First-principles data

B at the Σ5 (001) twist boundary in face-centred cubic Ir, one impurity atom per 0.74 nm²; r2SCAN (remark: only its sign was checked against measurements); Rice-Wang change in the work of separation per solute atom (negative if embrittling) (solute at its most stable site on either fracture surface): -1.15 eV; change in the work of separation per area (solute at its most stable site on either fracture surface): -0.25 J/m²
carbon at the Σ9 (221)[1-10] symmetric tilt grain boundary in fcc copper, one impurity atom per 0.77 nm²; r2SCAN (remark: only its sign was checked against measurements); Rice-Wang change in the work of separation per solute atom (negative if embrittling) (solute at its most stable site on either fracture surface): 0.23 eV; change in the work of separation per area (solute at its most stable site on either fracture surface): 0.05 J/m²